Calculated properties

Formula  Case  Theory  Be 2s component of the MO emptied upon vertical ionization [%]  Cl 3p component of the MO emptied upon vertical ionization [%]  Vacated-MO fraction outside the free atoms' occupied AO shells (vertical ionization) [%]  rms radius of the orbital vacated by ionization without geometry relaxation [Å]
gaseous BeCl  name: beryllium monochloride  ωB97M-V//ωB97X-D3(BJ)  76  8  14  1.5